Computed values

compound & space group & system & method & remark & result \\
\hline
SrPt4Ge12 & Im-3 & Au substituting for Pt, 12.5% Au & DFT-HSE06 & - & density of states within about 0.4 eV of the Fermi level 0.403 states/eV per atom \\
(010)-oriented orthorhombic ordered Bi2S1.5Se1.5 surface & Pmc21, No. 26 & 11.5 Å thick film & DFT-PBEsol & - & theoretical band gap 1.39 eV \\
rhombohedral Zr3Ti4N7 & R-3m, No. 166 & carbon dopant on a nitrogen site (C_{N}) (site 4 of 4), C doping level: 4.76% & SCAN+rVV10 & - & density of states within about 0.4 eV of the Fermi level 0.370 states/eV per atom \\
Mg3Y4Ir & P4/mmm & Ca substituting for Y (14-fold site), 1 in 16 & DFT-HSE06 & - & density of states within about 0.4 eV of the Fermi level 0.589 states/eV per atom \\
(100)-oriented monoclinic NbMo2Al8 surface & C2/m, No. 12 & 4.5 Å thick film & DFT-HSE06 & - & density of states within about 0.2 eV of the Fermi level 0.280 states/eV per atom \\
trigonal SrGaSiH & P3m1, No. 156 & tin dopant on a gallium site (Sn_{Ga}), substituted fraction x = 1/9 & DFT-r2SCAN & doubtful & substitution energy 1.47 eV \\
monoclinic Mn2SnS6 & C2/m, No. 12 & two-dimensional crystal, 1-layer & r²SCAN+rVV10 & - & largest spin moment on one atom 3.151 μB \\
monoclinic Ge5S6 & C2/m, No. 12 & - & DFT-PBEsol & - & volume 19.1 Å³/atom \\